According to HSE06-D3//r²SCAN+rVV10, SiHCl3 on amorphous Al2O3 with 7.2 OH/nm² (coverage 0.90 per nm², intact) (remark: not checked against measurements; one small patch, and a learned potential made the glass; the surface is metastable, as it has a lower form; at best metastable, as a reacted form is lower in r2SCAN+rVV10; a bond of the surface opens) has an adsorption energy (negative if bound) of -1.19 eV.
At the r²SCAN+rVV10 level, SiMe4 adsorbed on Si(110), with one H on each top Si atom (coverage 0.80 per nm², intact) (remark: not checked against measurements) shows an adsorption energy (negative if bound) of -0.28 eV.
According to ωB97M-V//r²SCAN+rVV10, WCl6 bound to hydroxylated monoclinic HfO2(-111), areal OH densities: terminal 2.3/nm², bridging 2.3/nm² (coverage 0.76 per nm², intact) (remark: not checked against measurements; at best metastable, as a reacted form is lower in r2SCAN+rVV10; a bond of the surface opens) has an adsorption energy (negative if bound) of -1.78 eV.
At the ωB97M-V//r²SCAN+rVV10 level, W(CO)6 adsorbed on α-cristobalite SiO2(101) with 2.4 OSiMe3 and 2.4 OH per nm² (coverage 0.61 per nm², intact) (remark: not checked against measurements; one of several forms of this termination) shows an adsorption energy (negative if bound) of -0.55 eV.
According to vdW-DF2, Pt(MeCp)Me3 adsorbed on Mo(110), with half a layer of O in threefold hollows (2×1) (coverage 0.89 per nm², intact) (remark: not checked against measurements) has an adsorption energy (negative if bound) of -0.75 eV.
At the rev-vdW-DF2 level, H2(ad) on an Ir(111) slab preloaded with 3.1 acac ligands per nm² (1.61 nm² cell, acac: acetylacetonate) (remark: this method missed its lab check on clean surfaces; an adsorbed state may be short-lived; only a state on top of the layer, and a chemisorbed one may have been missed; it may split as it lands; the layer has a lower arrangement that the search missed; the search may have missed a lower arrangement of the layer) shows an adsorption energy (negative if bound) of -0.05 eV.
According to rev-vdW-DF2, CH3CH2CH2CH3 adsorbed on the Co/Si-terminated CoSi(100) surface (remark: this method missed its lab check) has an adsorption energy (negative if bound) of -0.56 eV and a formation energy (against CH4(g) and H2(g)) of 1.39 eV.
At the rev-vdW-DF2 level, MoO2Cl2/Ru(0001), clean surface (coverage 0.99 per nm², intact) (remark: the same calculation in r2SCAN+rVV10 missed its lab check; partly dissociated, with a bond stretched by over 18%; at best metastable, as a reacted form is lower in r2SCAN+rVV10) shows an adsorption energy (negative if bound) of -3.21 eV.